DFT results

Calculations on the reaction CH3* → CH2* + H* on Si-terminated tetragonal WSi2(112) precovered with 4.8 CH3 per nm² (cell cross-section 1.24 nm^2) with optB88-vdW//rev-vdW-DF2 (remark: the same calculation in rev-vdW-DF2 missed its lab check on clean surfaces' barriers; the surface itself rearranges) yield an activation energy from the adsorbed reactant of 0.57 eV, a reverse Ea relative to isolated adsorbed products of 0.78 eV and a change in apparent activation energy relative to the clean surface, both measured from the gas phase of 0.22 eV.
With r2SCAN+rVV10, we obtain for the band of the rock of NH2 bonded to Hf (one mode per cell) at the reacting site after the step N-HfCl2(NH2)* + NH3 → N-HfCl(NH2)2* + HCl (earlier: HfCl4 binds at N-H and loses Cl as HCl, then NH3 replaces the grafted group's Cl with NH2, releasing HCl) on β-Si3N4(0001) (NH2: 6.0 nm⁻², NH: 6.0 nm⁻²) (supercell cross-section 1.5 nm²) (remark: such values missed their lab check in r2SCAN+rVV10; the product may have lower forms; less sure, as it couples to atoms that were held) a harm. freq. of 646 cm-1 and a harmonic wavenumber ν̃ of the deuterated analogue (D instead of H) of 482 cm-1.
Calculations on Ta(CH3OH)(CH3O)3N* → Ta(CH3O)3N* + CH3OH* on the N-terminated ε-TaN(10-11) surface with rev-vdW-DF2 yield a dTS(Ta-O), breaking bond of 3.08 Å, a ν_imag of the transition state (magnitude, slab frozen) of 78 cm-1, a transition-state net Bader charge of the adsorbate of -0.72 e and a zero-point energy correction to the forward activation energy of -0.08 eV.
With LAK on r2SCAN geometries, we obtain for an O atom (bonded to 4 In; 3.13 Å from the defect) (the lower in coupling of 2 such) at interstitial H (charge -1; as a hydroxyl; nearest metals In at 2.5 Å, In at 2.6 Å, In at 2.7 Å, In at 2.9 Å and In at 3.0 Å) in amorphous In2O3 (a-In2O3) (remark: such values missed their lab check; a learned potential made the glass; it may ionize in a larger cell; metals trap two of the electrons, and in HSE06 such forms are almost never as stable as charge +1) an oxygen-17 quadrupolar coupling C_Q of -2.63 MHz.